compound, system, experiment, functional, calculated lowest direct band-gap energy E_dir [eV]
2H-AlN, -, "band gap = 5.9 eV (hexagonal, 293 K)", HSE06@PBE, 5.526
Zr4Se4TeS3, sheet, -, DFT-HSE06, 0.968